DFT results

| compound | system | method | dTS(Ru–H) of the bond formed in the reaction [Å] | dTS(Ru–O) of the bond cleaved in the reaction [Å] | lower limit of the transition-state imaginary frequency [cm^-1] | ZPE contribution to the energy of the transition state measured from the separated reactants [eV] |
|---|---|---|---|---|---|---|
| wurtzite CoO(0001) with 5.7 bridging OH per nm² (a model of cobalt's native oxide), carrying the product of Ru(dmbd)(CO)3 → Ru(dmbd)(CO)2* + CO | reaction Ru(dmbd)(CO)2* + H2 → Ru(dmbd)(CO)2(H2) (which leaves the surface), lateral cell area: 1.40 nm² | r2SCAN+rVV10 | 2.08 | 3.02 | 276 | 0.11 |